crystal; symmetry; system; functional; largest shift of a host atom [Å]
trigonal ordered Cd0.5Zn0.5O; #156; neutral Li in an interstitial position (Li(i)), supercell of 36 atoms; PBEsol; 0.157
YLuTa2O8; P2; neutral Li interstitial, 24-atom cell; PBE; 0.237
trigonal ordered In0.25Ga0.75Te0.25Se0.75; #156; neutral Ga interstitial (Ga(i)), -2.4% biaxial strain in the (0001) plane of the ordered structure, 32-atom supercell; PBE+D3(BJ); 0.290
CuAu-ordered In0.5Ga0.5Sb; #115; neutral F in an interstitial position (F(i)), supercell of 32 atoms; PBEsol; 0.038
tetragonal LiOH; #129; neutral H interstitial (H(i)), supercell of 48 atoms; r2SCAN+D3(BJ); 1.786
tetragonal La2Pt3Pd3; #115; neutral N in an interstitial position (N(i)), supercell of 32 atoms; LDA; 0.273
M'-YTaO4; #13; neutral H in an interstitial position (H(i)), supercell of 24 atoms; PBE; 0.238
tetragonal RuCuAl4; #123; neutral C in an interstitial position (C(i)), supercell of 24 atoms; PBEsol; 0.194
Ag3AsO4; P-43n; neutral Xe interstitial, 32-atom cell; r2SCAN; 0.998
rhombohedral SrAg4PSb; #160; neutral vacant Sb site (Va(Sb)), supercell of 28 atoms; PBEsol; 0.940
monoclinic TiWAl6; #12; neutral N in an interstitial position (N(i)), supercell of 24 atoms; PBE; 0.092
monoclinic ordered Mg0.5Zn0.5SiN2; #4; neutral vacant N site (Va(N)) (site 4 of 4), supercell of 32 atoms; PBEsol; 0.141